DFT results

Cu₂TeBr₆ (R-3, #148), uniaxial [1-100] strain of -2.4% by rev-vdW-DF2 => strain energy 1.783 meV atom⁻¹, uniaxial stress (tension positive) -0.824 GPa
In₂Ga₂SbAs₃ (Cm, #8) by PET-OMat-S (machine-learned potential) => Voigt–Reuss–Hill shear modulus 28.19 GPa, Young's modulus E in the Hill approximation 71.08 GPa, maximum zone-centre phonon frequency ω_max of the modelled cell 235.9 cm^-1, Poisson's ratio (Hill) 0.261, hardness (Vickers, empirical estimate) 4.256 GPa, longitudinal acoustic velocity (polycrystalline average) 4.063 km/s
Al₄P₂AsSb (Amm2, #38), (001) in-plane biaxial strain of -1.5% by MGGAC => calculated band gap 0.98 eV
Na₃WO₃F₃ (R3, #146), uniaxial [0001] strain of +2.4% by DFT (r2SCAN) => a-axis length 5.560 Å, lattice constant c 14.95 Å, ρ 4.453 g/cm³, average nearest-neighbor distance ⟨dNN⟩ 2.029 Å, minimum first-shell distance around W 1.771 Å, longest W–neighbour distance in the first coordination sphere 1.771 Å